{"compound": "WCo3In2", "space_group": "P4/mmm", "method": "AM05", "electronic density of states near the Fermi level (within about 0.2 eV) [states/eV per atom]": 0.910}
{"compound": "monoclinic AlZn₃", "space_group": "C2/m, monoclinic", "method": "r2SCAN-L", "electronic density of states near the Fermi level (within about 0.2 eV) [states/eV per atom]": 0.279, "mean magnitude of the group velocity on the Fermi surface [10⁵ m/s]": 13.35}
{"compound": "infinite-layer CuSrO₂", "system": "+3.6% uniaxial strain along [110], other dimensions held", "method": "MGGAC", "electronic density of states near the Fermi level (within about 0.2 eV) [states/eV per atom]": 0.188, "mean magnitude of the group velocity on the Fermi surface [10⁵ m/s]": 6.513}
{"compound": "tetragonal AlGaPt₂Sr", "space_group": "I4̄m2, tetragonal", "method": "DFT-r2SCAN", "electronic density of states near the Fermi level (within about 0.2 eV) [states/eV per atom]": 0.438, "Drude ħω_p (rms average over x, y and z) [eV]": 5.882, "ab-plane unscreened plasma frequency [eV]": 6.516, "ħω_p,c [eV]": 4.344, "orientation-averaged ρλ product [10⁻¹⁶ Ω m²]": 11.37, "basal-plane ρλ [10⁻¹⁶ Ω m²]": 9.100}
{"compound": "TbRu2B2", "space_group": "I4/mmm", "system": "-1.5% uniaxial strain along [110]", "method": "DFT-r2SCAN", "electronic density of states near the Fermi level (within about 0.2 eV) [states/eV per atom]": 1.248, "degree of spin polarisation around EF [%]": -61.10, "maximum spin magnetic moment on a single atom [μB]": 6.006}
{"compound": "NiSiGe", "space_group": "F-43m", "system": "on the lattice of NiAlGe", "method": "WC", "electronic density of states near the Fermi level (within about 0.2 eV) [states/eV per atom]": 0.342, "mean magnitude of the group velocity on the Fermi surface [10⁵ m/s]": 7.488, "maximum spin magnetic moment on a single atom [μB]": 0.000}
{"compound": "tetragonal AlMoC", "space_group": "P4/nmm, tetragonal", "method": "DFT-PBEsol", "electronic density of states near the Fermi level (within about 0.2 eV) [states/eV per atom]": 0.493, "Drude ħω_p (rms average over x, y and z) [eV]": 6.592, "ab-plane unscreened plasma frequency [eV]": 7.647, "ħω_p,c [eV]": 3.664, "orientation-averaged ρλ product [10⁻¹⁶ Ω m²]": 8.005, "basal-plane ρλ [10⁻¹⁶ Ω m²]": 6.090}
{"compound": "rhombohedral FeCr₃Mo₂", "space_group": "R3̄m, rhombohedral", "system": "+1.5% uniaxial strain along [11-20]", "method": "DFT-r2SCAN", "electronic density of states near the Fermi level (within about 0.2 eV) [states/eV per atom]": 1.377, "strain energy per atom [meV atom⁻¹]": 2.382, "uniaxial stress (tension positive) [GPa]": 3.942}
{"compound": "tetragonal Al₅CoTa", "space_group": "P4/mmm, tetragonal", "method": "DFT-HSE06", "electronic density of states near the Fermi level (within about 0.2 eV) [states/eV per atom]": 0.358, "G_Hill [GPa]": 82.60, "isotropic Young's modulus in the Voigt–Reuss–Hill (VRH) scheme [GPa]": 206.8, "elastic tensor component C11 [GPa]": 260.4, "elastic tensor component C12 [GPa]": 60.00, "elastic tensor component C13 [GPa]": 84.59}
{"compound": "PtCu2", "space_group": "Fm-3m", "method": "DFT-PBEsol", "electronic density of states near the Fermi level (within about 0.2 eV) [states/eV per atom]": 0.416, "mean magnitude of the group velocity on the Fermi surface [10⁵ m/s]": 3.370}
{"compound": "hexagonal GaNbTiC", "space_group": "P6̄m2, hexagonal", "method": "DFT-PBEsol", "electronic density of states near the Fermi level (within about 0.2 eV) [states/eV per atom]": 0.309, "G_Hill [GPa]": 114.2, "isotropic Young's modulus in the Voigt–Reuss–Hill (VRH) scheme [GPa]": 281.4, "elastic tensor component C11 [GPa]": 323.3, "elastic tensor component C12 [GPa]": 107.2, "elastic tensor component C13 [GPa]": 106.8}
{"compound": "trigonal V₄Mg₂CN", "space_group": "P3̄m1, trigonal", "method": "SCAN", "electronic density of states near the Fermi level (within about 0.2 eV) [states/eV per atom]": 0.580}